Computed values

Crystal; Space group; System; Method; Result
(101̄0)-oriented BaCrS₃ surface; P6₃/mmc; d_slab = 22.8 Å; HSE06; work function Φ 4.50 eV
(010)-oriented Rb₂H₂Te surface; C2/c; d_slab = 5.9 Å; PBEsol; EA 1.12 eV
cadmium silicon phosphide chalcopyrite; -; Ru on the Cd site, 1/8 substitution; r²SCAN; "lattice parameter a 5.647 Å; lattice constant c 10.44 Å; doped-site bond distance d_avg, averaged over the 4 nearest neighbours 2.307 Å; change in average atomic volume -2.051 %"
Cr3Co; Pm-3n; neutral Cr vacancy, 32-atom cell, Cr-rich; MACE-MPA-0 (machine-learned potential); formation energy 2.18 eV